{"formula": "orthorhombic Sn2SiGeO8", "sg": "Pmmm", "case": "under uniaxial strain of -0.5% in the [100] direction", "xc": "rigid-ion Morse (force field)", "E_strained − E_unstrained [meV per atom]": 0.302, "uniaxial tensile stress (negative in compression) [GPa]": -1.855}
{"formula": "rhombohedral Al3GaInN5", "sg": "R3m", "xc": "MACE-MPA-0 (machine-learned potential)", "remark": "without LO-TO splitting", "maximum zone-center phonon frequency (no LO-TO splitting) [1/cm]": 812}
{"formula": "rhombohedral In2Sc2YN5", "sg": "R-3m", "case": "under uniaxial strain of +2% in the [1-100] direction", "xc": "MACE-MPA-0+D3(BJ) (machine-learned potential)", "atomic volume [A^3/atom]": 13}
{"formula": "tetragonal PbCdS2", "sg": "P4/mmm", "case": "2 GPa", "xc": "PBE", "volume strain εV [%]": -3.179}